First-principles data

With HSE06+BSE, we obtain for GaAl3S4F4 (space group P3m1) an Eb^exc of the direct-exciton ground state of 0.767 eV, an energy of the lowest optically active exciton of 4.481 eV and a BSE refractive index at 589 nm of 2.052.
With PET-OMat-S (machine-learned potential), we obtain for the Ta2ZrHfSi2 (100) surface (space group I4mm) (3.8 Å slab) a surface formation energy of 2.25 J m-2.
With HSE12s, we obtain for the Sn2RhLa (100) surface (space group Cmcm) (11.3 Å slab) (remark: doubtful: it includes the strain energy of another functional's geometry) a surface formation energy of 1.18 J m-2.
Calculations on Ni2TiSiGe (space group Fmm2) with DFT (PBEsol) yield an electronic density of states near the Fermi level (within about 0.4 eV) of 0.713 states/eV per atom.
Calculations on a neutral Pt antisite on the Ge site (Pt_{Ge}) (3-fold site) in Pd2Pt2La3Ge4 (space group Immm) (33-atom cell, chemical potentials of the pure elements) with DFT (PBEsol) yield a ΔEf of 0.25 eV.
Calculations on a free-standing 2D crystal of ZrTl4Se4 (space group C2/m) (number of layers: 1) with rev-vdW-DF2 yield a CBM depth below vacuum of 3.51 eV.
Calculations on the MnMo2V6 (010) surface (space group C2/m) (8.5 Å slab) with DFT (PBEsol) yield a vacuum work function of 4.84 eV.
Calculations on a sheet of Pd2Se3 (space group Cmcm) (3 layers) with rVV10 yield a CBM depth below vacuum of 4.76 eV.